DFT results

r²SCAN on r²SCAN+rVV10 geometries predicts that a surface Ru atom (bonded to 2 H and 9 Ru; level with the adsorbate-free surface's top heavy atom; one of 3 alike) beside reacted HfCp(NMe2)3 (turned into C11H24HfN3 (with H from the slab, with no bond to the surface)) on Ru(0001), with a full layer of H in fcc hollows (coverage 0.99 per nm²) (remark: other products may be lower) has a ground-state Bader charge of Ru of 0.08 e and a QTAIM charge of Ru in the presence of the core hole, including the hole's charge of -0.22 e.